Calculated properties

At the r2SCAN+rVV10 level, the reaction Co(HCOO)* + HCOOH(g) → Co(HCOO)2* + 0.5 H2(g) at the added Co atom (originally bonded to 3 Co) on Co(0001) + adatom (lateral cell area of 1.31 nm²) (remark: not checked against measurements; a state may be metastable) shows a reaction energy of the ligand's uptake of -1.50 eV. According to rev-vdW-DF2//r2SCAN+rVV10, the ligand transfer F* + Ga(CH3)3 → CH3* + GaF(CH3)2, which hands CH3 to a top Hf atom (originally bonded to 5 F and 1 O) on non-crystalline HfO2 with 6.7 F atoms per square nanometre (lateral cell area of 1.19 nm²) (remark: not checked against measurements; one patch of a glass that a learned potential made; the surface is metastable, as it has a lower form) has an energy of the most strongly bound state found relative to the separated reactants of -0.98 eV and an E(separated products) − E(most strongly bound state found) of 1.89 eV. According to HSE06, Ba_Te in paratellurite (tellurium dioxide) (remark: a further charge may be stable) has a highest stable charge state of 0.00 e and a lower limit of the stable charge states of -2 e. According to HISS, Sc_Ti in anatase titania in I41/amd (total magnetic moment 0 μB for q = +1 and 1 μB for q = 0) (remark: the same atoms are lower as another defect; the spin is unsure; may be a broken-symmetry spin state; such values missed their lab check) has a vertical photoluminescence energy for electron capture at charge +1 of 1.55 eV.